DFT results

With r²SCAN+rVV10, we obtain for one Ar atom in a-SiBCN containing 8 at.% H (Si₂₈B₂₄N₅₄C₈H₁₀ cell) (at one cell's bottleneck, in a ring of 4 Si, 4 B, 2 C and 6 N atoms, centred 1.71 Å from the nearest atom of the undisturbed glass, closest contact Ar to H 2.22 Å, at the transition state) (remark: the glass is a bond-switching model) a highest harmonic frequency of the guest (host atoms fixed) of 290 cm⁻¹ and a 2nd highest guest harmonic frequency in the frozen-host approximation of 110 cm⁻¹.
Calculations on *CH₂C → *CHC + *H over Mo(111) with harmonic transition-state theory on rev-vdW-DF2 (remark: this method missed its lab check on barriers) yield a log₁₀ of the forward rate constant k_f (s⁻¹) at 200 °C of 11.2, a log₁₀ of the forward rate constant k_f (s⁻¹) at 300 °C of 11.5, a log₁₀ of the forward rate constant k_f (s⁻¹) at 400 °C of 11.7 and a log10 of the reverse rate constant in s⁻¹ at 300 °C, per site at unit coverages of 4.3.
With r²SCAN ΔSCF on r²SCAN+rVV10 geometries, we obtain for a C atom (bonded to 3 H and N, and to Ru of the surface; one of 2 alike) of intact adsorbed Ta(NMe2)5 on bare (0001)-oriented ruthenium surface (coverage 0.99 per nm²) (remark: its lab check passed, but had no case like this; at best metastable, as a reacted form is lower) an E_B(C 1s) (E_F = 0, calibrated to one experimental line) of 285.15 eV.
With r2SCAN meta-GGA, we obtain for an O atom (bonded to 2 In and 1 Zn; 3.23 Å from the defect) at an O vacancy holding one H (charge +1; as H on metal; the missing O was bonded to 1 In, 1 Ga and 1 Zn; nearest metals Zn at 1.9 Å, Ga at 2.0 Å, In at 2.2 Å, Ga at 2.6 Å and Ga at 2.9 Å) in non-crystalline InGaZnO₄ (remark: not checked against measurements; a learned potential made the glass; without the cell's charged background, about 0.2 eV higher per unit of positive charge; with the core hole its sign may differ) an O 1s binding energy shift without final-state effects, relative to the O average in the defect-free film of -0.20 eV and an O 1s BE shift (initial state only, same atom, defective minus pristine) of 0.08 eV.
Calculations on acetic acid adsorbed on Ge(100)-(2×1), with one H on each dimer atom (coverage 0.78 per nm², intact) with ωB97M-V//r²SCAN+rVV10 (remark: not checked against measurements) yield an E_ad (negative values indicate attraction to the surface) of -0.44 eV.
Calculations on Rh(acac)3* decomposition to Rh(CH₃C(O)CHC(CH₂)O)(acac)2* and H* over Rh(111) (acac: acetylacetonate) with rev-vdW-DF2 (remark: this method puts whole depositions too far uphill) yield a ΔE_r (each adsorbed species calculated separately) of -1.20 eV.
With PBEsol at r²SCAN's lattice, we obtain for a nearest-neighbor V_N–B_Si pair in β-Si₃N₄ (charge 0, Cs symmetry, local vibrational mode: the only one, mainly a stretch of N-B) (remark: may lie within the host's longitudinal optical band) a wave number within the harmonic approximation of 1173 cm⁻¹.
With rev-vdW-DF2, we obtain for I in place of one Si atom 4.1 Å below the Si-terminated NbSi2(10-12) surface (remark: this method missed its lab check on pure metals) a formation energy of substitutional I on the Si site relative to HI(g) − 1/2 H₂(g) and Si(s) of 2.90 eV.
Calculations on gaseous Si(NSi2H6) (name: (disilylamido)silicon) with ωB97M-V without VV10//ωB97X-D3(BJ) (remark: not checked against measurements) yield a mean static electronic polarizability volume α′ of 14.3 Å³.
Calculations on an O atom (neighbours Zn at 1.95 Å (which has 4 O), Zn at 2.04 Å (4 O), In at 2.05 Å (5 O), In at 2.14 Å (6 O)) in amorphous In-Ga-Zn oxide (In:Ga:Zn = 1:1:2) (defect-free, quenched sample 1) with r2SCAN meta-GGA (remark: not checked against measurements; a learned potential made the glass) yield an O 1s binding energy shift without final-state effects, relative to the O average in the defect-free film of -0.22 eV.
With r2SCAN meta-GGA, we obtain for the point defect Sb_Ti in TiN (remark: not checked against measurements) a triply degenerate eigenvalue of the elastic dipole tensor (> 0 for dilatation of the crystal) of 15.0 eV.
With HSE06 on r²SCAN geometries, we obtain for an O atom (bonded to 2 Ga and 1 Zn; 3.47 Å from the defect) at an O vacancy holding one H (charge +1; as H on metal; the missing O was bonded to 3 Ga; nearest metals Ga at 1.8 Å, Ga at 2.0 Å, Ga at 2.2 Å, Ga at 3.1 Å and Zn at 3.1 Å) in amorphous In-Ga-Zn oxide (In:Ga:Zn = 1:4:1) (remark: such values missed their lab check; a learned potential made the glass) a NQCC C_Q for ¹⁷O of 5.47 MHz.
Calculations on the reaction Si-O + H2 → Si-H + H-O of one molecule with one Si-O bond in glassy SiO₂ (at one 1.62 Å bond picked as typical, with the attacked Si bonded to 4 O, and the leaving O to 2 Si at an angle of 139° to the bond) with PBE0-D3(BJ) on r²SCAN+rVV10 geometries (remark: a learned potential made the glass; the highest of 2 saddles) yield a calculated HOMO–LUMO gap of the transition-state cell at Γ of 6.78 eV.
With r²SCAN+rVV10, we obtain for a surface Al atom (bonded to 3 O, and to C of the adsorbate; 0.6 Å above the adsorbate-free surface's top heavy atom) beside reacted GaEt3 (split into C4H10Ga (on Al and O) and C2H5 (on Al)) on bare α-Al2O3(0001) (coverage 0.73 per nm²) (remark: other products may be lower) a shortest Al–O bond length of 1.73 Å, a distance from Al to its farthest bonded O neighbor of 1.87 Å and a r(Al_surf–C_ads) of 1.98 Å.
Calculations on Li₂AuGa (space group No. 216) (r2SCAN structure) with PBEsol + Boltzmann transport with a constant mean free path (remark: the same calculation in r2SCAN missed its lab check) yield an apparent carrier density 1/(e·abs(⟨R_H⟩)) at 295 K of 11.6 ×10²² cm⁻³ and a carrier Hall mobility normalised to a mean free path of 1 nm at 295 K of 0.602 cm² V⁻¹ s⁻¹.
With HSE06 on r²SCAN geometries, we obtain for a Ga atom (bonded to 5 O at 1.82 to 2.08 Å) in amorphous In-Ga-Zn-O (In:Ga:Zn = 2:2:1) (defect-free, quenched sample 7) (remark: such values missed their lab check; a learned potential made the glass) a ⁷¹Ga quadrupole coupling constant (C_Q) of -14.0 MHz.